Calculated properties

CoPtPd₂Si₅ (space group P3m1), +3% uniaxial strain along [0001] by PET-MAD-S 1.6 (machine-learned potential) -> mean atomic volume 15 A^3/atom